First-principles data

Calculations on monoclinic Zr36Ni11BiN12 (Pm) with r²SCAN yield a magnetic moment of 0.0 μB per atom.
With r2SCAN+rVV10, we obtain for tetragonal AgCu4O5 (I4/m) a magnetic moment of 0.0 μB per atom.
Calculations on DyZnAsO (P4/nmm) with HSE (remark: 4f moments left out) yield a magnetic moment of 0.0 μB per atom.
Calculations on tetragonal Cd14GeSe16 (I-42m) with r2SCAN+rVV10 yield a magnetic moment of 0.0 μB per atom.
Calculations on orthorhombic TaWCoBi (Cmcm) with r²SCAN yield a magnetic moment of 0.0 μB per atom.
With BEEF-vdW, we obtain for PtSnTe (Pbca) a magnetic moment of 0.0 μB per atom.
With r²SCAN, we obtain for PbTi12Ge11O48 (Cmmm) a magnetic moment of 0.0 μB per atom.
Calculations on tetragonal GdBi3O6 (P-4) with r²SCAN (remark: the magnetic order is undecided) yield a magnetic moment of 0.0 μB per atom.
With HSE, we obtain for monoclinic Tl2Si2O7 (C2/m) a magnetic moment of 0.0 μB per atom.
With r²SCAN, we obtain for orthorhombic Er3Ru2Ge3 (Cmcm) (remark: 4f moments left out) a magnetic moment of 0.0 μB per atom.
With r²SCAN, we obtain for cubic Sr4Al6O12Te (I-43m) a magnetic moment of 0.0 μB per atom.
Calculations on orthorhombic HfTaCo5Ni (Immm) with r²SCAN yield a magnetic moment of 0.5 μB per atom.
Calculations on tetragonal MgTe (P4_2/mnm) with r2SCAN+rVV10 yield a magnetic moment of 0.0 μB per atom.
Calculations on tetragonal AgBe2AlS4 (I-4) with r²SCAN yield a magnetic moment of 0.0 μB per atom.
With HSE, we obtain for Cu5In2Al3O10 (Cmcm) a magnetic moment of 0.0 μB per atom.
With r²SCAN, we obtain for Na3SbO (P1) a magnetic moment of 0.0 μB per atom.